- β-Si3N4(10-10) with NH2 and NH coverages of 4.5 and 4.5 nm⁻², etch step (*N)2SiF2 + HF(g) → (*N)SiF3 + *NH (HF breaking the Si-N back bond; once the site has reacted with 1 HF), simulation box with 1.32 nm² in-plane area: r2SCAN+rVV10 (remark: not checked against measurements; other bonds change too) reaction energy from separated reactants to product at the most favorable site found -1.26 eV
- reaction H2* → 2 H* on Ni-terminated δ-Ni2Si(100) (axes b < a < c) precovered with 11.5 H per nm², slab area 1.05 × 10⁻¹⁴ cm² per cell: RPBE//rev-vdW-DF2 (remark: not checked against measurements) reaction energy relative to isolated adsorbed species, without coadsorbate interactions 0.52 eV
- (C5H5)Al(N(CH3)2)(a) → Al(N(CH3)2)(a) + C5H5(a) over Al/Ru-terminated RuAl(110): r2SCAN+rVV10//rev-vdW-DF2 (remark: this method puts whole depositions too far uphill; an adsorbate's ring lies on the surface, and has nearly left its metal; the slab's lower magnetic state isn't used) reaction energy relative to isolated adsorbed species, without coadsorbate interactions -0.26 eV
- Cl abstraction by adsorbed Al(N(CH3)2)3 from CuCl* to form Al(N(CH3)2)3Cl* and Cu* over θ phase CuAl2(101) terminated by Al and Cu: RPBE//rev-vdW-DF2 (remark: this method puts whole depositions too far uphill; the surface itself rearranges) reaction energy relative to isolated adsorbed species, without coadsorbate interactions 0.16 eV
- a-SiBCN (8 at.% H, Si28B24N54C8H10 supercell), reaction B-C + CH3OH → B-OCH3 + H-C of one molecule with one B-C bond, at one 1.42 Å bond picked for a low product, with the attacked B bonded to 1 N and 1 C, and the leaving C to 1 B and 2 Si at angles of 117° and 125° to the bond: PBE0-D3(BJ) on r2SCAN+rVV10 geometries (remark: the same calculation in r2SCAN+rVV10 missed its lab check on reaction energies; the glass is a bond-switching model; this glass's gap and easiest reactions may be those of defects; the molecule splits at another bond first; the attacked bond doesn't fully break) reaction energy relative to the gas-phase molecule and the pristine glass (negative = exothermic) -2.25 eV
- reaction Al(Me-amd)I2* → Al(Me-amd)I* + I* on Al/Cu-terminated η2-CuAl(001) (axes b < c < a), Me-amd: N,N'-dimethylacetamidinate: rev-vdW-DF2 (remark: this method puts whole depositions too far uphill) reaction energy relative to isolated adsorbed species, without coadsorbate interactions -0.21 eV
- SiH2I2* → SiH2I* + I* on Si-precovered Co/Si-terminated CoSi(100) (13.7 Si/nm²), slab area 1.17 × 10⁻¹⁴ cm² per cell: rev-vdW-DF2 (remark: not checked against measurements) reaction energy relative to isolated adsorbed species, without coadsorbate interactions -1.20 eV
- pristine AlN(10-10) surface, reaction WF6 → WF5* + F* (dissociative adsorption), slab model with a 0.93 nm² lateral cell: r2SCAN+rVV10 (remark: not checked against measurements; other bonds change too) overall reaction energy, from the separated reactants to the product -6.84 eV